Simulation summary

[transition-state theory on rev-vdW-DF2//r2SCAN+rVV10] bare ruthenium(0001), reaction [C2H3O2]* + Ru(cymene)(chd) → [C2H3O2]Ru(cymene)* + chd (Ru(cymene)(chd) = (1,3-cyclohexadiene)(p-cymene)ruthenium) at a full inhibitor layer of acetic acid (bound by AcOH → C2H3O2* + ½ H2; 7.6 per nm²), less one molecule per cell,, 1.57 nm² supercell, gas pressure 10 Pa (remark: not checked against measurements; a spectator ligand has slipped on or left its metal; an unconfirmed saddle; with estimated vibrations): log10 of the net rate per site in s⁻¹, ignoring competing reactions (150 °C) = -29.2, log10 of the net rate per site in s⁻¹, ignoring competing reactions (250 °C) = -23.8, log10 of the net rate per site in s⁻¹, ignoring competing reactions (350 °C) = -20.3
[transition-state theory on HSE06-D3(BJ)//r2SCAN+rVV10] Cl-terminated α-cristobalite SiO2(101) (4.9 Cl/nm²), reaction Cl* + HfCp(NMe2)3 → NMe2* + Hf(C5H5)Cl(NMe2)2 (HfCp(NMe2)3 = (cyclopentadienyl)tris(dimethylamido)hafnium), 1.63 nm² supercell, gas pressure 10 Pa (remark: r2SCAN+rVV10 missed its lab check on sticking probabilities; a lower path may exist): log10 of the net rate per site in s⁻¹, ignoring competing reactions (150 °C) = -7.9, log10 of the net rate per site in s⁻¹, ignoring competing reactions (250 °C) = -7.1, log10 of the net rate per site in s⁻¹, ignoring competing reactions (350 °C) = -6.6, log10 of the net rate per site in s⁻¹, ignoring competing reactions (450 °C) = -6.2
[transition-state theory on r2SCAN+rVV10] hydroxylated monoclinic HfO2(-111), with 2.3 terminal OH and 2.3 bridging OH per nm², reaction O-H* + MoO2Cl2 → O-MoO2Cl* + HCl at a full inhibitor layer of butanethiol (bound by BuSH + OH* → C4H9S* + H2O; 3.8 per nm²), 1.31 nm² cell, gas at 10 Pa (remark: not checked against measurements; from a constrained structure, not a true saddle; the inhibitors move aside, over an unknown barrier; the products lie above the transition state; the separated products may be too high; with estimated vibrations): log10 of the net rate per site in s⁻¹, ignoring competing reactions (250 °C) = -5.8, log10 of the net rate per site in s⁻¹, ignoring competing reactions (400 °C) = -4.2, log10 of the net rate per site in s⁻¹, ignoring competing reactions (550 °C) = -3.1
[transition-state theory on optB88-vdW//r2SCAN+rVV10] bare W(110), reaction WF6 → WF5* + F* at a full inhibitor layer of butanethiol (bound by BuSH → C4H9S* + ½ H2; 6.1 per nm²), less one molecule per cell,, 1.48 nm² cell, gas at 10 Pa (remark: not checked against measurements; a lower path may exist; from a constrained structure, not a true saddle; the inhibitors move aside, over an unknown barrier; the product can fall back, so it assumes a further step that takes 1 s; the reference layer relaxed to a lower form; the top may be a constrained point on the way into the layer; with estimated vibrations): log10 of the net rate per site in s⁻¹, ignoring competing reactions (250 °C) = 3.9, log10 of the net rate per site in s⁻¹, ignoring competing reactions (400 °C) = 3.3, log10 of the net rate per site in s⁻¹, ignoring competing reactions (550 °C) = 0.5